| Crystal | Symmetry | System | Method | Calculated energy gap [eV] |
|---|---|---|---|---|
| Ni₂HfGe₂(100) slab | P4/nmm, #129 | 3.8 Å film | WC | 0.00 |